Crystal  Case  Method  Highest harmonic wavenumber [cm-1]
[TeO2(C2H4NO2)(OH)3]²⁻ dianion in the aqueous phase  octahedral, singlet, ligand bound by 1 amine N; ligand, in any protonation state: glycinate  B3LYP-D4/C-PCM with no outer waters  3755
[MoO3(HPO4)]²⁻ dianion in the aqueous phase  tetrahedral, singlet, ligand bound by 1 phosphoryl O, protonated at phosphoryl O; ligand, in any protonation state: phosphate  B3LYP-D4/C-PCM with no outer waters  3764
[ReO3(C4H5O6)(H2O)] in water  distorted octahedral, singlet, ligand bound by 1 alcohol O and 1 carboxyl O, protonated at alcohol O and carboxyl O ×2; ligand, in any protonation state: L-tartrate  B3LYP-D4/C-PCM with no outer waters  3785
[Ti(H2PO4)2(OH)3(H2O)]⁻(aq)  octahedral, singlet, ligand bound by 2 phosphoryl O, protonated at phosphoryl O ×4; ligand, in any protonation state: phosphate  B3LYP-D4/C-PCM with no outer waters  3801
aqueous species Hf(C5H7O2)2(H2O)4²⁺  square antiprismatic, singlet, ligand bound by 4 carbonyl O; ligand, in any protonation state: acetylacetonate  B3LYP-D4/C-PCM with no outer waters  3817
[WO(C4H4O6)(OH)(H2O)] in water  distorted square pyramidal, doublet, ligand bound by 1 alcohol O and 1 carboxyl O, protonated at alcohol O and carboxyl O; ligand, in any protonation state: L-tartrate  B3LYP-D4/C-PCM with no outer waters  3779